Computed values

CuMoO<sub>4</sub>-III, -1.5% (010) biaxial strain by HSE06 (remark: not the ground state) → maximum spin magnetic moment on a single atom 0.769 μ_B, elastic strain energy 3.028 meV/atom, mean in-plane stress (negative in compression) -2.885 GPa
Rh5Pd (P4/mmm) by PBEsol → bulk resistivity × MFP, c direction 4.730 10⁻¹⁶ Ω m²
tetragonal AgGa<sub>2</sub>PSe<sub>2</sub> (I-4m2) by PBEsol → bulk modulus B<sub>0</sub> 67 GPa
monoclinic VNb<sub>5</sub>N<sub>3</sub> (Cm) by PBEsol → electronic density of states near the Fermi level (within about 0.2 eV) 0.442 states/eV per atom, Voigt–Reuss–Hill shear modulus 135.9 GPa, E<sub>VRH</sub> 350.1 GPa, ν<sub>VRH</sub> 0.288, longitudinal sound speed in the polycrystalline material 7.512 km/s, isotropic aggregate V<sub>S</sub> 4.100 km/s
orthorhombic FrK<sub>3</sub>Br<sub>4</sub> (Cmmm), with the lattice vectors of FrK<sub>3</sub>Cl<sub>4</sub> by HISS+SOC → computed minimum direct energy gap 5.791 eV
monoclinic Mg<sub>2</sub>ZnCdTe<sub>4</sub> (Pm), -2.4% (001) biaxial strain by r2SCAN → lattice parameter a 7.241 angstrom, lattice parameter b 4.403 angstrom, c 8.027 angstrom, crystal density 4.781 g cm⁻³, average nearest-neighbour interatomic distance 2.708 angstrom, shortest Cd–neighbor distance in the first coordination shell 2.798 angstrom
Ti3TaC (Pm-3m) by HISS (remark: without LO-TO splitting) → top zone-centre optical mode 616 1/cm
RhCuAs (F-43m) by AM05 → lowest optical-branch frequency at the BZ center (negative for an imaginary mode) 163.4 1/cm
Al4TiO8 (C2/m) by rigid-ion Morse (force field) → lowest optical-branch frequency at the BZ center (negative for an imaginary mode) 171.5 1/cm
TaNbW2Mo8 (P-1), +1.2% biaxial strain in the (100) plane by r2SCAN → distance from Ta to its farthest first-shell neighbor 2.811 angstrom, strain perpendicular to the (100) plane -1.102 %
tetragonal YCuOSe (P4/nmm), at 10 GPa by N12 (remark: without LO-TO splitting) → top zone-centre optical mode 563 1/cm
tetragonal TiNiIn<sub>5</sub> (P4/mmm) by AM05 (remark: doubtful: it includes the strain energy of another functional's geometry) → enthalpy of formation -0.09 eV/atom
cubic Ni<sub>2</sub>SnGe<sub>3</sub> (Pn-3m) by MACE-MPA-0 (machine-learned potential) → isotropic aggregate V<sub>S</sub> 2.031 km/s, Debye temperature Θ<sub>D</sub> from the average sound velocity 263.6 K
trigonal Mg<sub>2</sub>HgZnS<sub>4</sub> (P3m1), at 1 GPa by PBEsol → lowest optical-branch frequency at the BZ center (negative for an imaginary mode) 27.62 1/cm
rhombohedral Sc<sub>2</sub>MgSe<sub>4</sub> (R3m) by SevenNet-l3i5 (machine-learned potential) → bulk modulus B<sub>0</sub> 51 GPa
trigonal Hf<sub>2</sub>ZrSSe<sub>5</sub> (P3m1), with the lattice vectors of Hf<sub>2</sub>TiSSe<sub>5</sub> by r2SCAN+rVV10 → computed minimum direct energy gap 1.333 eV
tetragonal SrCu<sub>2</sub>SiAs (I4mm) by PET-OMAD-S (machine-learned potential) → V/N 17.4 Å^3/atom
tetragonal LaTiPt<sub>2</sub>Al (I-4m2) by PBEsol → ρ<sub>0λ</sub> within the basal plane 12.80 10⁻¹⁶ Ω m², bulk resistivity × MFP, c direction 43.64 10⁻¹⁶ Ω m², ν<sub>VRH</sub> 0.401, longitudinal sound speed in the polycrystalline material 4.075 km/s, isotropic aggregate V<sub>S</sub> 1.659 km/s, Debye temperature Θ<sub>D</sub> from the average sound velocity 207.4 K
tetragonal MnAgZnIn (P4mm), ε_[110] = -1.5%, uniaxial by PBEsol (remark: doubtful: it relaxed to a cell whose proportions differ from the given one's by over 8%) → V/N 15.8 Å^3/atom
BaAg2Si2 (I4/mmm), +1% biaxial strain in the (110) plane by r2SCAN → V/N 22.1 Å^3/atom
Ni2Ge (P63/mmc) by HSE06 → enthalpy of formation -0.30 eV/atom; vs expt.: Ni2Ge (Pnma): formation enthalpy = -110.1 kJ/mol
tetragonal LaIn<sub>3</sub> (I4/mmm) by PBEsol → electronic density of states near the Fermi level (within about 0.2 eV) 0.737 states/eV per atom, average v<sub>F</sub> 5.447 10⁵ m/s, Drude plasma energy ħω_p averaged over directions 5.333 eV, ab-plane unscreened plasma frequency 5.205 eV, bare c-axis plasma frequency ω<sub>p</sub>,c 5.580 eV, orientation-averaged ρλ product 11.53 10⁻¹⁶ Ω m²
tetragonal PtCoSi (P4/nmm) by r2SCAN → electron-phonon resistivity at 300 K 24.5 μΩ·cm
monoclinic AuPbCl<sub>3</sub> (Pm) by PBEsol → electron effective mass m* 1.32 m0